1. Ni₄GeSb (Cmcm): DFT (r2SCAN) absolute value of the nuclear quadrupole coupling constant of antimony 68.3 MHz, highest nuclear quadrupole resonance frequency of antimony 20.5 MHz
2. ScTaFeRu (P4mm): DFT (r2SCAN) absolute value of the nuclear quadrupole coupling constant of ruthenium 15.0 MHz, highest nuclear quadrupole resonance frequency of ruthenium 4.49 MHz
3. ordered Sr₀.₅Ca₀.₅Se (P4/mmm): r²SCAN+rVV10 absolute value of the nuclear quadrupole coupling constant of calcium 0.058 MHz, highest nuclear quadrupole resonance frequency of calcium 0.012 MHz
4. ordered Cs₀.₅Li₀.₅NH₂SO₃ (P1̄): DFT (r2SCAN) absolute value of the nuclear quadrupole coupling constant of lithium 0.054 MHz, highest nuclear quadrupole resonance frequency of lithium 0.027 MHz